Simulation summary

- ScVO₄ in P2/c, No. 13, [010] axis strained uniaxially by -1.6%: PET-MAD-S 1.6+D3(BJ) (machine-learned potential) E_strained − E_unstrained 1.184 meV per atom, uniaxial tensile stress (negative in compression) -2.416 GPa
- ordered MgS₀.₂Se₀.₈ in I4/mmm, No. 139, +1.5% (001) biaxial strain, out-of-plane dimension fixed: PET-OMat-S (machine-learned potential) E_strained − E_unstrained 4.221 meV per atom, average in-plane stress (tensile positive) 2.128 GPa
- ordered Sc₀.₂₅Al₀.₇₅N in P3m1, No. 156, (0001)-plane biaxial strain: -1%: PET-MAD-S 1.6 (machine-learned potential) E_strained − E_unstrained 2.589 meV per atom, average in-plane stress (tensile positive) -3.728 GPa
- Cu₂ScAlSe₄ in I4̄2m, No. 121, (001)-plane biaxial strain: +1.5%: r²SCAN E_strained − E_unstrained 2.276 meV per atom, average in-plane stress (tensile positive) 1.059 GPa